- Nb$_{2}$W$_{3}$C$_{2}$N$_{3}$ (P$\bar{6}$m2): MACE-MPA-0 (machine-learned potential) (remark: without LO-TO splitting) highest optical phonon frequency at Γ 469 cm-1
- Ba$_{2}$Rh$_{2}$Si$_{3}$Ge$_{3}$ (C2): r²SCAN heat of formation -0.57 eV/atom
- Al$_{4}$PAsSb$_{2}$ (R3m): r²SCAN heat of formation -0.41 eV/atom
- IrSiGe (Pmn2$_{1}$): GGA-PBEsol near-Fermi-level density of states (DOS, window half-width ≈ 0.2 eV) 0.329 states/eV per atom, G$_{VRH}$ 76.14 GPa, VRH Young's modulus 197.8 GPa, VRH Poisson's ratio 0.299, longitudinal sound speed in the polycrystalline material 5.141 km s⁻¹, polycrystalline transverse sound velocity 2.752 km s⁻¹
- ZrSiC$_{2}$ (P6$_{3}$mc): GLLB-SC computed smallest valence-to-conduction band gap at the same k-point 1.660 eV
- CaIr2Ge2 (I4/mmm): DFT-LDA heat of formation -0.67 eV/atom
- Si$_{2}$Te (Cmcm), at 8 GPa: SCAN+rVV10 near-Fermi-level density of states (DOS, window half-width ≈ 0.2 eV) 0.223 states/eV per atom
- Zr$_{4}$LiAg (P4/mmm): HSE volume 21.5 Å³/atom
- SrCu$_{2}$Cd (R$\bar{3}$m): GGA-PBEsol heat of formation -0.08 eV/atom
- Fr2NbOF5 (I4mm), -4.5% uniaxial strain along [100]: r2SCAN+rVV10 energy relative to the unstrained structure 2.251 meV/atom, applied uniaxial stress (σ > 0 for tension) -0.745 GPa
- V$_{4}$S$_{3}$O$_{3}$ (C2): PET-OMat-S (machine-learned potential) volume 15.5 Å³/atom
- SrN$_{3}$Cl (P2$_{1}$/m): GGA-PBEsol G$_{VRH}$ 24.51 GPa, VRH Young's modulus 62.35 GPa, maximum zone-centre phonon frequency ω$_{max}$ of the modelled cell 2152 cm-1, VRH Poisson's ratio 0.272, longitudinal sound speed in the polycrystalline material 4.849 km s⁻¹, polycrystalline transverse sound velocity 2.716 km s⁻¹